Computed values

Compound  Symmetry  System  Functional  Substitution energy [eV]
Ru4Rh5  I4/mmm  Pd substituting for Rh (next to 8 Rh and 4 Ru), 1 in 15  MACE-MPA-0 (machine-learned potential)  0.28